{"formula": "Au2Ni2SnSb", "sg": "I4mm", "xc": "r²SCAN", "ρ [g/cm³]": 11.85, "mean nearest-neighbour distance [Å]": 2.667, "unit-cell edge length a [Å]": 4.138, "cell parameter along the c axis [Å]": 12.30, "avg. NN distance at the Ni site (12 neighbors) [Å]": 2.757}
{"formula": "Ga4Se2Te3S", "sg": "P1", "xc": "r²SCAN", "ρ [g/cm³]": 4.972, "mean nearest-neighbour distance [Å]": 2.433, "unit-cell edge length a [Å]": 6.905, "b lattice parameter [Å]": 7.054, "cell parameter along the c axis [Å]": 7.128, "mean interatomic distance between tellurium and its 3 nearest neighbouring atoms [Å]": 2.651}
{"formula": "CsHS", "sg": "P2_1/m", "xc": "r²SCAN", "ρ [g/cm³]": 2.951, "mean nearest-neighbour distance [Å]": 1.972, "unit-cell edge length a [Å]": 4.880, "b lattice parameter [Å]": 5.392, "cell parameter along the c axis [Å]": 7.265, "lattice angle β of the conventional cell [°]": 102.3}
{"formula": "MgCd3Te4", "sg": "P-43m", "xc": "r²SCAN", "ρ [g/cm³]": 5.189, "mean nearest-neighbour distance [Å]": 2.815, "unit-cell edge length a [Å]": 6.535, "mean interatomic distance between cadmium and its 4 nearest neighbouring atoms [Å]": 2.840, "mean interatomic distance between magnesium and its 4 nearest neighbouring atoms [Å]": 2.800}
{"formula": "K2NaBr3", "sg": "Immm", "xc": "HSE", "ρ [g/cm³]": 2.803, "mean nearest-neighbour distance [Å]": 3.153, "unit-cell edge length a [Å]": 4.522, "b lattice parameter [Å]": 6.515, "cell parameter along the c axis [Å]": 13.71, "mean interatomic distance between bromine and its 6 nearest neighbouring atoms [Å]": 3.232}
{"formula": "PbS2", "sg": "P4_2/mnm", "xc": "r²SCAN", "ρ [g/cm³]": 5.626, "mean nearest-neighbour distance [Å]": 2.628, "unit-cell edge length a [Å]": 6.381, "cell parameter along the c axis [Å]": 3.933, "avg. NN distance at the S site (3 neighbors) [Å]": 2.675}
{"formula": "Bi2S3", "sg": "R-3m", "expt.": "Bi2S3 (orthorhombic, Pnma): density 6.78 g/cm³ (298 K)", "xc": "HSE06+D3", "ρ [g/cm³]": 6.473, "mean nearest-neighbour distance [Å]": 2.762, "unit-cell edge length a [Å]": 4.006, "cell parameter along the c axis [Å]": 28.48, "avg. NN distance at the Bi site (6 neighbors) [Å]": 2.839}
{"formula": "KBaOH", "sg": "P4/nmm", "xc": "r²SCAN", "ρ [g/cm³]": 3.641, "mean nearest-neighbour distance [Å]": 2.395, "unit-cell edge length a [Å]": 4.212, "cell parameter along the c axis [Å]": 9.944, "avg. NN distance at the K site (5 neighbors) [Å]": 2.478}
{"formula": "AuZn", "sg": "P-6m2", "xc": "r²SCAN", "ρ [g/cm³]": 11.88, "mean nearest-neighbour distance [Å]": 2.645, "unit-cell edge length a [Å]": 3.876, "cell parameter along the c axis [Å]": 2.819, "avg. NN distance at the Zn site (8 neighbors) [Å]": 2.688}
{"formula": "WSiC2", "sg": "P6_3mc", "xc": "r²SCAN", "ρ [g/cm³]": 8.417, "mean nearest-neighbour distance [Å]": 1.931, "unit-cell edge length a [Å]": 3.098, "cell parameter along the c axis [Å]": 11.20, "avg. NN distance at the W site (4 neighbors) [Å]": 2.053}
{"formula": "ScCuRhSi2", "sg": "F222", "xc": "r²SCAN", "ρ [g/cm³]": 5.948, "mean nearest-neighbour distance [Å]": 2.451, "mean interatomic distance between rhodium and its 4 nearest neighbouring atoms [Å]": 2.364, "mean interatomic distance between copper and its 4 nearest neighbouring atoms [Å]": 2.364}
{"formula": "L12 CrNi3", "case": "+1% uniaxial strain along [001]", "xc": "r²SCAN", "ρ [g/cm³]": 8.604, "mean nearest-neighbour distance [Å]": 2.485, "shortest Cr nearest-neighbour distance [Å]": 2.485, "first-shell Cr bond distance (max.) [Å]": 2.502, "average transverse strain [%]": -0.373}